BaCdCu4O6 (C2/m)
functional: MACE-MPA-0 (machine-learned potential)
volume: 14 Å³/atom

FrLi2P (Pmmn)
functional: PET-MAD-S 1.6 (machine-learned potential)
volume: 26 Å³/atom

MgSc2Fe (P4/mmm)
functional: r2SCAN
volume: 19 Å³/atom

Ga5NP4 (Imm2)
functional: r2SCAN
volume: 18 Å³/atom

Pd5Ag3 (Fmmm)
functional: EAM (force field)
volume: 15 Å³/atom

Cs3RbCd4O2Se4 (P1)
functional: HSE06
volume: 30 Å³/atom

Cd3ZnTe4 (I-42m)
functional: vdW-DF-cx
volume: 33 Å³/atom

Na2CdSiSe3S (Cm)
functional: r2SCAN
volume: 23 Å³/atom

YCu3P2 (P-3m1)
functional: PBEsol
volume: 14 Å³/atom

SnAu2InBi (P3m1)
functional: PET-MAD-S 1.6 (machine-learned potential)
volume: 28 Å³/atom

Mg3La4Sc (P4/mmm)
functional: r2SCAN
volume: 31 Å³/atom

YbCu2Si2 (I4/mmm)
functional: SevenNet-l3i5 (machine-learned potential)
volume: 16 Å³/atom

Fe2Pd8Sb (C2/m)
functional: PBEsol
volume: 15 Å³/atom

InAl3AsSb3 (Cm)
functional: HSE06
volume: 29 Å³/atom

Hf2Ni2Sn (P4_2/mnm)
functional: SevenNet-l3i5 (machine-learned potential)
volume: 17 Å³/atom

Hf3Co2Cu2Au (Ama2)
functional: PBEsol
volume: 15 Å³/atom